When Cs6AlSb3 [P21/m] is calculated with SCAN0, the calculated largest energy gap near the Fermi level is 1.883 eV and the calculated E$_{LUMO}$ − E$_{HOMO}$ is 1.883 eV.